Simulation summary

## MoV3H4 in C2/m
r2SCAN results
highest Γ-point phonon frequency without LO–TO splitting: 1584 cm-1
frequency of the lowest-lying optical mode: 137 cm-1
frequency ω for in-phase motion of hydrogen and its periodic copies: 1380 cm-1